First-principles data

Compound	Case	Method	Remark	Initial-state O 1s core-level shift (CLS) from the mean O binding energy in the defect-free film [eV]	ΔEB(O 1s, initial state) with respect to the same site in the defect-free cell [eV]
non-crystalline InGaZnO4 formed by cooling at 270 kelvin per picosecond	O atom (bonded to 1 In, 1 Ga and 1 Zn; 3.96 Å from the defect) at interstitial H (charge -1; as a hydroxyl; nearest metals Ga at 2.5 Å, In at 2.7 Å, Zn at 3.0 Å, In at 3.4 Å and In at 3.5 Å)	DFT-r2SCAN	not checked against measurements; a learned potential made the glass; it may ionize in a larger cell; metals trap two of the electrons, and in HSE06 such forms are almost never as stable as charge +1; without the cell's charged background, about 0.2 eV higher per unit of positive charge; with the core hole its sign may differ	-0.43	-0.35